Simulation summary

Calculations on a neutral Mg vacancy in Mg2GeO4 (Fddd) (28-atom cell, from the pure elements) with hybrid DFT (HSE06) (remark: doubtful: it includes the strain energy of another functional's geometry) yield an E_form of 9.85 eV.

With DFT (r2SCAN), we obtain for MgZrNi (P-62m) a unit-cell parameter a of 7.146 angstrom, a c lattice constant of 3.508 angstrom, a volumetric mass density of 5.595 g/cc, a mean nearest-neighbour distance of 2.643 angstrom and an average nearest-neighbor distance around Zr (CN = 11) of 2.955 angstrom.

Calculations on a Rb2PtH6(110) slab (Fm-3m, No. 225) (film thickness 11.9 Å) with sX-LDA (remark: doubtful: it includes the strain energy of another functional's geometry) yield a γ_surf of 0.23 J/m2.

Calculations on Ba3FeTaNbO9 (P3m1, No. 156) with PBEsol+DMFT yield a largest lasting magnetic moment of any d shell in the paramagnetic regime of 3.817 μB and a maximum equal-time d-shell moment of 3.847 μB.